Calculated properties

tetragonal Mo₂Al₃ in I4/mmm | PET-OMAD-S (machine-learned potential) (remark: without LO-TO splitting) | top optical phonon 374 cm-1